{"compound": "P_Si near the nitrided SiO2/4H-SiC(11-20) interface", "system": "2.2 Å into the 4H-SiC from interface 1", "method": "TASK", "remark": "one site in one model; one charge is only metastable; the same calculation in HSE06 missed its lab check", "transition level above valence band of 4H-SiC (+1/-1) [eV]": 3.10}
{"compound": "O vacancy–N complex in the interface region of Al2O3 on 4H-SiC(0001)", "system": "0.8 Å into the amorphous Al2O3 from interface 1, the Si face, (0001), of 4H-SiC against Al2O3", "method": "r2SCAN meta-GGA", "remark": "one site in one model; includes a wider rearrangement of the stack; the same calculation in HSE06 missed its lab check", "transition level above valence band of 4H-SiC (0/-1) [eV]": 0.57}